MnGaGe (space group P4/nmm), (001) in-plane biaxial strain of +1.2% by GGA-PBEsol => N(E) within ~0.2 eV of E_F 0.688 states/eV per atom, spin polarization near E_F -56.21 %, maximum site-projected spin moment 1.749 Bohr magnetons, magneto-crystalline anisotropy energy per atom (positive values indicate an easy axis) 0.079 meV/atom, K_MCA (> 0 for an easy axis) 0.861 MJ/m³, M_orb for the most magnetic atomic species 0.021 Bohr magnetons; vs measured: unstrained MnGaGe (Cu2Sb type, P4/nmm): ordered moment = 1.66 μB (for Mn, M(I) site)
Ti₂MnIr₂PdMg₂ (space group P-4m2) by r²SCAN => N(E) within ~0.2 eV of E_F 0.660 states/eV per atom, spin polarization near E_F -21.38 %, maximum site-projected spin moment 3.738 Bohr magnetons
FeTaTe₃ (space group P2₁/m), in the ferromagnetic phase by HLE17 => N(E) within ~0.2 eV of E_F 0.607 states/eV per atom, spin polarization near E_F -36.84 %, maximum site-projected spin moment 2.725 Bohr magnetons
Nb3Ru2Mo2 (space group R-3m) by GGA-PBEsol => N(E) within ~0.2 eV of E_F 0.921 states/eV per atom, Hill shear modulus 99.25 GPa, Hill-averaged Young's modulus 262.7 GPa, elastic constant C11 381.2 GPa, elastic constant C12 187.6 GPa, elastic constant C13 181.6 GPa
NbTa₇ (space group P4/mmm) by GGA-PBEsol => N(E) within ~0.2 eV of E_F 1.375 states/eV per atom
ZrTiTe₄ (space group P2/m), (100) in-plane biaxial strain of -1.2% by rev-vdW-DF2 (remark: doubtful: the average over energy may be far from the value at the Fermi level itself, and can even change the other way) => N(E) within ~0.2 eV of E_F 0.372 states/eV per atom
V₂B (space group I4/mcm), under 10 GPa by LAK => N(E) within ~0.2 eV of E_F 0.524 states/eV per atom
Pd₂CuSn (space group P4/mmm) by GGA-PBEsol => N(E) within ~0.2 eV of E_F 0.394 states/eV per atom, Fermi-surface average of v_F 6.748 10⁵ m/s, Hill shear modulus 53.45 GPa, Hill-averaged Young's modulus 144.8 GPa, elastic constant C11 214.0 GPa, elastic constant C12 134.1 GPa
Ru₄Cu (space group I4/m), [100]–[001] shear strain: +5.4% by DFT-LDA => N(E) within ~0.2 eV of E_F 1.224 states/eV per atom
InBiS₂ (space group R-3m) by LDA (VWN) => N(E) within ~0.2 eV of E_F 0.144 states/eV per atom
Ni₅Sn (space group C2/m) by GGA-PBEsol => N(E) within ~0.2 eV of E_F 1.211 states/eV per atom
CaCuO₂ (space group P4/mmm) by DFT-LDA => N(E) within ~0.2 eV of E_F 0.175 states/eV per atom, Fermi-surface average of v_F 6.680 10⁵ m/s
Sc2Cu2Ga (space group P4/mbm) by AM05 (remark: doubtful) => N(E) within ~0.2 eV of E_F 0.746 states/eV per atom
MgTa₂B₆ (space group P6/mmm) by DFT-LDA => N(E) within ~0.2 eV of E_F 0.144 states/eV per atom
V₂SiP₂S₂ (space group P-6m2) by DFT-LDA => N(E) within ~0.2 eV of E_F 0.445 states/eV per atom
PtAgCuAl (space group Pmmm), [010]–[100] shear strain: +2.25% by r²SCAN => N(E) within ~0.2 eV of E_F 0.350 states/eV per atom, Fermi-surface average of v_F 7.543 10⁵ m/s, strain energy 2.260 meV/atom, τ_shear 2.196 GPa
AgAu2Pb (space group Cmc21), on the lattice of AgAu2Sn by WC (remark: doubtful) => N(E) within ~0.2 eV of E_F 0.364 states/eV per atom
MnAg₃Zn₄ (space group P4/mmm) by GGA-PBEsol => N(E) within ~0.2 eV of E_F 0.335 states/eV per atom, spin polarization near E_F -21.58 %, maximum site-projected spin moment 2.714 Bohr magnetons, magneto-crystalline anisotropy energy per atom (positive values indicate an easy axis) 0.060 meV/atom, K_MCA (> 0 for an easy axis) 0.659 MJ/m³, M_orb for the most magnetic atomic species 0.014 Bohr magnetons
MgTi₂TaO₆ (space group R3) by GGA-PBEsol (remark: doubtful: the average over energy may be far from the value at the Fermi level itself, and can even change the other way) => N(E) within ~0.2 eV of E_F 0.441 states/eV per atom
Ta3Ni (space group Pm-3n) by r²SCAN => N(E) within ~0.2 eV of E_F 0.925 states/eV per atom, Hill shear modulus 104.3 GPa, Hill-averaged Young's modulus 269.3 GPa, elastic constant C11 429.0 GPa, elastic constant C12 107.0 GPa, elastic constant C44 77.50 GPa
TaNbSe (space group P4mm), constrained to the TaNbS lattice by rVV10 => N(E) within ~0.2 eV of E_F 0.547 states/eV per atom
Ta₂Cr (space group I4/mmm), uniaxially strained by +0.5% along [110] by HSEsol+SOC => N(E) within ~0.2 eV of E_F 0.731 states/eV per atom, Fermi-surface average of v_F 4.791 10⁵ m/s, strain energy 0.018 meV/atom, axial stress under uniaxial loading (tensile positive) 0.129 GPa
Mg2Sn4CN (space group P-3m1) by DFT-LDA => N(E) within ~0.2 eV of E_F 0.399 states/eV per atom
Y₄Au₃Sb (space group I4/mmm), constrained to the Ca₄Au₃Sb lattice by HSE12s => N(E) within ~0.2 eV of E_F 0.537 states/eV per atom